DFT results

bare cobalt (0001) substrate, band of the antisymmetric Mo-F stretch of F bonded to two Co and Mo (mixed with the symmetric Co-F stretch of F bonded to two Co and Mo; one mode per cell) at the reacting site after the step MoF6 → MoF5* + F*, cell area 0.8 nm² by r2SCAN+rVV10 (remark: the product may have lower forms) -> average bond length for the stretching mode 2.140 Å, axial component of the bond's Cartesian interatomic force constant 4.0 eV/Å², contrib. of named motion to band 52 %
interstitial H at the (110) twin boundary in monoclinic HfO2, most stable interstitial site, charge -1, one solute atom per 1.15 nm² by r²SCAN (remark: not checked against measurements; no finite-size charge correction) -> segregation energy, E_seg, with the solute at an interstitial site in bulk HfO2 as reference (negative for attraction) -0.37 eV